Computed values

formula	system	functional	remark	result
gaseous Hf(SiH3)(OMe)3	name: trimethoxo(silyl)hafnium	ωB97M-V//ωB97X-D3(BJ)	-	E(cation//cation) − E(cation//neutral) -0.75 eV
gaseous Se(vinyl)	name: vinylselenium	ωB97M-V//ωB97X-D3(BJ)	a ground state's spin is unsure	ΔE_relax (cation, neutral geometry → rearranged cation geometry) -0.15 eV
gaseous SnEtCl3	name: trichloro(ethyl)tin	ωB97M-V//ωB97X-D3(BJ)	-	E(cation//cation) − E(cation//neutral) -0.83 eV; ΔE for anion relaxation from the neutral equilibrium structure -1.49 eV
gaseous Mg(NMe2)(OH)	name: (dimethylamido)(hydroxo)magnesium	ωB97M-V//ωB97X-D3(BJ)	a structure keeps a stray imaginary mode	E(cation//cation) − E(cation//neutral) -0.22 eV
gaseous tBuNHNH2	name: tert-butylhydrazine	ωB97M-V//ωB97X-D3(BJ)	-	E(cation//cation) − E(cation//neutral) -1.73 eV
gaseous Ph	name: phenyl radical	ωB97M-V//ωB97X-D3(BJ)	-	E(cation//cation) − E(cation//neutral) -0.87 eV; ΔE for anion relaxation from the neutral equilibrium structure -0.39 eV
gaseous Al(iPr)3	name: triisopropylaluminium	ωB97M-V//ωB97X-D3(BJ)	-	E(cation//cation) − E(cation//neutral) -0.75 eV
gaseous Sr(C5Me5)	name: (pentamethylcyclopentadienyl)strontium	ωB97M-V//ωB97X-D3(BJ)	-	E(cation//cation) − E(cation//neutral) -0.07 eV; ΔE for anion relaxation from the neutral equilibrium structure -0.08 eV